Computed values

According to r2SCAN, substitutional N at the O site in low-density amorphous InGaZnO4 (ρ = 5.24 g/cm³) (threefold O site in the pristine host, with Ga at 1.87 Å and In at 2.11 and 2.15 Å) (remark: a learned potential made the glass; not checked against measurements, and a related check on crystals missed; one site in one model) has a reaction energy ΔE for V_O (charge 0) + ½N2 → filled site (charge -1) with EF at the conduction band minimum (negative if favourable) of 0.11 eV and a reaction energy ΔE for V_O (charge +2) + ½N2 → filled site (charge -1) with EF at the conduction band minimum (negative if favourable) of -0.05 eV.